Compound & Space group & System & Functional & Result \\
\hline
ordered In$_{0.2}$Al$_{0.8}$Sb$_{0.2}$As$_{0.8}$ & R3m, rhombohedral & - & DFT-PBEsol & lowest optical phonon at the zone centre (negative if imaginary) 36.63 cm⁻¹ \\
Ga$_3$CuIn$_2$O$_6$ & C2/m, monoclinic & +3% biaxial (001) strain at constant perpendicular cell length & N12 & density of states within about 0.4 eV of the Fermi level 0.212 states/eV per atom \\
BiLuLi$_2$Te$_4$ & P2/m, monoclinic & - & DFT-HSE06 & calculated band gap 1.79 eV \\
wurtzite cadmium selenide & P6$_3$mc, hexagonal & +1% uniaxial deformation along [1$\bar{1}$00] & DFT-r2SCAN & mean transverse strain -0.360 % \\